Computed values

rev-vdW-DF2 predicts that the reaction Ru(cymene)(tmm)* → Ru(tmm)* + cymene* on Ru(0001) precovered with 5.0 H per nm² (1.59 nm² cell, cymene: p-cymene, tmm: trimethylenemethane) (remark: this method missed its lab check on clean surfaces' barriers; the search may have missed a lower arrangement of the layer; any barrier to entering the layer is left out; the saddle is mainly another motion than the bond's breaking) has an energy of the transition state relative to the gas-phase reactant of -0.74 eV. PBEsol on HSE06 geometries gives Ga-site Zr adjacent to interstitial O in beta-gallium oxide [C2/m, monoclinic] (charge 0, spin 1/2, on the Ga site with 6 O at a mean 2.00 Å, about C1 symmetry, nucleus: Ga with 5 O at 1.86 to 2.00 Å, 2.0 Å from the atom with the most spin) (remark: this charge is never the stable one; the isotropic part lacks core polarization) an isotropic ⁶⁹Ga hyperfine coupling a of -66.0 MHz and an axial ⁶⁹Ga hyperfine coupling b (A∥ = a + 2b) of -1.22 MHz. r2SCAN predicts that interstitial Fe in HfO2 [Pca21] (remark: this charge state isn't settled) has a distance from the Fe atom to its nearest neighbour, O (charge 0) of 1.89 Å. r2SCAN predicts that polar orthorhombic (Pca21) ZrO₂ with Al on 6.25% of the cation sites and compensating vacancies on 1.56% of the O sites, with the dopants filling adjacent cation planes in turn, normal to the polar phase's b axis (stress-free, Zr30Al2O63 cell, lowest unconstrained path found for polarization reversal in 32 formula units) (remark: not checked against measurements) has a switching barrier of 6.8 meV per formula unit.